formula, symmetry, system, functional, remark, ΔE_sub [eV]
BaSrAg2P2, P-3m1, "substitutional S impurity at the P site, sublattice concentration 1/8", DFT-HSE06, doubtful: it includes the strain energy of another functional's geometry, -0.14
Ag2GeSSe2, Cmc21, "substitutional Sb impurity at the Ge site, sublattice concentration 1/6", DFT-HSE06, doubtful: it includes the strain energy of another functional's geometry, 1.19
FePtPdNi5, P4/mmm, "substitutional Co impurity at the Ni site (next to 4 Fe and 8 Ni), sublattice concentration 1/20", PET-OMat-S (machine-learned potential), -, 0.10
A15 Nb3Sn, Pm-3n, "Na substituting for Nb, 1 in 24", DFT-HSE06, -, 1.94